Computed values

Within r²SCAN with HSE06 band edges, Pb vacancy in PbAs2O6 in P-31m (in the growth that favours it most) is found to have a formation energy with Fermi level in mid gap of 0.54 eV.